Simulation summary

Compound, Symmetry, System, Functional, "Closest bismuth–tellurium distance, charge state +1 [Å]", off-centre displacement of the Bi atom at charge +1 [Å], "Closest bismuth–tellurium distance, charge state 0 [Å]", off-centre displacement of the Bi atom at charge 0 [Å], "Closest bismuth–tellurium distance, charge state -1 [Å]", off-centre displacement of the Bi atom at charge -1 [Å]
Mg3CdTe4, P-43m, "Bi on Cd's site, an ordered alloy", DFT-HSE06, 3.00, 0.01, 2.98, 0.79, 3.04, 1.07